First-principles data

Q: What does DFT (r2SCAN) give for Ge (Fd-3m) with Ga on 0.463% of the Ge sites (2.0×10²⁰ cm⁻³) (periodic array of neutral dopants, at the undoped r2SCAN lattice, conduction band edge taken at L) (remark: the same calculation in HSE06 missed its lab check)?
A: The change from spin-orbit coupling in the optical effective mass (undoped host with as many holes in rigid bands) is 19 %.

Q: What does r2SCAN+rVV10 give for one Ta atom on free-standing pristine monolayer 1H-WSe2 (at its deepest site) (remark: a lower state that displaces an atom of the sheet isn't counted)?
A: The distance from the sheet's mid-plane is 1.67 Å, the Bader charge of Ta is 1.14 e, the Hirshfeld moment of Ta is 0.24 μB, the net spin moment is 1 μB, the shortest Ta-W distance is 2.42 Å and the shortest Ta-Se distance is 2.42 Å.

Q: What does optB88-vdW//rev-vdW-DF2 give for the reaction Ta(CH3O)5* → Ta(CH3O)4* + CH3O* on Al-terminated Al3Ta(110) (remark: the same calculation in rev-vdW-DF2 missed its lab check; no saddle, as the path falls straight to the products)?
A: The energy of the proposed path's top above the adsorbed reactant is 0.41 eV and the energy of the proposed path's top relative to the gas-phase reactant is -3.14 eV.

Q: What does DFT (LDA) give for AbC AcB-stacked antiparallel bilayer SnS2 (stacking listed bottom to top, anions in uppercase, symmetric dual-gate doping, electronic temperature 300 K, fixed atomic positions, step = top minus bottom vacuum potential, both extrapolated to the midplane between the outermost atoms) (remark: the same calculation in r2SCAN+rVV10 missed its lab check)?
A: The electrostatic potential step with 3×10¹³ holes per cm² is 11.9 mV, the electrostatic potential step with 1×10¹³ holes per cm² is 18.7 mV, the electrostatic potential step with 0.3×10¹³ holes per cm² is 23.4 mV, the electrostatic potential step with no carriers is 26.4 mV, the electrostatic potential step with 0.3×10¹³ electrons per cm² is 19.6 mV and the electrostatic potential step with 1×10¹³ electrons per cm² is 6.2 mV.

Task: estimate the rev-vdW-DF2 result for Si(CH3)3(OH)(a) → Si(CH3)2(OH)(a) + CH3(a) on the molybdenum (110) surface (remark: this method missed its lab check; the saddle is mainly another motion than the bond's breaking).
Answer: activation barrier from the adsorbed reactant 0.66 eV and energy of the transition state relative to the gas-phase reactant -0.35 eV

Q: What does B3LYP-D4/C-PCM give for Si–O bond cleavage in SiH2(OSiH3)–OSiH3 (HSQ cluster model) by HF2⁻ in aqueous solution (1 M etchant, 3 more waters treated explicitly, associative channel) (remark: this method missed its lab check)?
A: The Gibbs energy rise at 25 °C (between the two points that set ωB97M-V's barrier) is 51.8 kJ/mol.

Task: estimate the r2SCAN-D4/SMD//B3LYP-D4 result for the aqueous cleavage of the Si-H bond of Si(GeH3)F2-H (a cluster model of SiGe) by F⁻ (3 further explicit waters, etchant at 1 mol/L, associative path) (remark: this method missed its lab check).
Answer: Gibbs energy of the reactant complex relative to the separated reactants (25 °C) 41.0 kJ/mol, Gibbs energy of the first intermediate relative to the separated reactants (adduct, 25 °C) -12.4 kJ/mol, Gibbs energy of the second transition state relative to the separated reactants (Si-O forms and Si-F breaks, 25 °C) 46.3 kJ/mol, Gibbs energy of the second intermediate relative to the separated reactants (adduct, 25 °C) 18.2 kJ/mol, Gibbs energy of the third transition state relative to the separated reactants (Si-F forms, 25 °C) 54.3 kJ/mol and Gibbs energy of the third intermediate relative to the separated reactants (adduct, 25 °C) 12.9 kJ/mol

Q: What does scalar-relativistic r2SCAN give for an isolated neutral K–Se atom pair (lowest-energy electronic solution found, interaction potential in units of the bare nucleus–nucleus Coulomb energy) (remark: not checked against measurements)?
A: The screening function (1.8 Å apart) is 0.000844, the screening function (2 Å apart) is 0.000188, the screening function (2.2 Å apart) is -0.000229 and the screening function (2.4 Å apart) is -0.000485.

Task: estimate the r2SCAN+rVV10 result for the removal of one surface atom as H2O(g) on α-cristobalite SiO2(101) with 4.9 F per nm², after adsorbing 3.7 HF per nm² (1.63 nm² cell) (remark: not checked against measurements; a rebuilt layer, which a real surface needn't reach; an upper bound).
Answer: removal energy (at the easiest site found, with any ligands taken from the surface) 0.29 eV

Q: What does ωB97M-V//ωB97X-D3(BJ) give for the gas-phase dissociative ionization e⁻ + InMe(CF3) → InMe⁺ + CF3 + 2 e⁻ (remark: not checked against measurements)?
A: The thermochemical threshold energy at 0 K is 8.67 eV.

Task: estimate the r2SCAN+rVV10 result for Pca2_1 Hf0.5Zr0.5O2:(Gd,Ce) with 12.5% Gd and 6.25% Ce on the cation sublattice and 3.12% charge-compensating V_O on the O sublattice (zero external stress, one Hf13Zr13Gd4Ce2O62 SQS supercell, one domain, index 1 for the long axis and 3 for the polar axis, pointing along P relative to fluorite) (remark: not checked against measurements; the polar phase is strongly distorted; a more distorted form of the stress-free polar phase is lower).
Answer: elastic constant C11 332 GPa, elastic constant C22 398 GPa, elastic constant C33 396 GPa, elastic constant C23 143 GPa, elastic constant C13 128 GPa and elastic constant C12 128 GPa

Q: What does hybrid DFT (HSE06) give for O_i in a-In-Ga-Zn-O (In:Ga:Zn = 4:1:1) (at a site where it rests at charge 0 as a peroxide ion, with O bonded to In at 2.15 Å, In at 2.37 Å, and O bonded to In at 2.15 Å, In at 2.28 Å, In at 2.38 Å, Fermi level at the conduction band minimum, against ½O2) (remark: a learned potential made the glass; not checked against measurements, and a related check on crystals missed; one site in one model)?
A: The formation energy (charge 0) is 0.83 eV and the formation energy (charge -2) is -0.01 eV.

Q: What does RPBE give for Al substituting Si at the coincidence heterointerface of B20-structure CoSi(001) with O-terminated α-quartz SiO2(0001) (areal solute density 1/1.54 nm⁻², commensurate 8:7 surface cells, θ = 0°, ε(SiO2) = 2.9%, 1.8%) (remark: not checked against measurements; an idealized interface, with no sites tried inside the SiO2; the partner has distorted; the host has moments that may be an artifact; the interface was relaxed in a higher electronic state)?
A: The segregation energy from a substitutional site in bulk CoSi (negative if bound) (most stable site) is -0.90 eV.

Q: What does r2SCAN+rVV10 give for P42/nmc tetragonal Hf0.5Zr0.5O2, Y on 6.25% of cation sites, compensating O vacancies on 1.56% of O sites (epitaxially strained to the (001) plane of the polar phase at -3% biaxial strain, in its own lowest-energy orientation, single Hf15Zr15Y2O63 SQS)?
A: The effective coordination number of O is 3.4 and the mean bond length of O is 2.140 Å.

Task: estimate the r2SCAN with semicore states result for a Zn atom (bonded to 4 O at 1.94 to 2.09 Å) in non-crystalline In–Ga–Zn oxide with [In]:[Ga]:[Zn] = 1:3:6 (pristine structure from quench run 2) (remark: such values missed their lab check; a learned potential made the glass).
Answer: quadrupole coupling C_Q of ⁶⁷Zn 40.0 MHz

Task: estimate the DFT-PBEsol result for an individual Ir adatom on top of the second pseudomorphic Ir layer on Ru(0001) (remark: the same calculation in r2SCAN+rVV10 missed its lab check on metal adatoms; the added element's arrangement is assumed).
Answer: adsorption energy from the free atom (negative if bound) -6.376 eV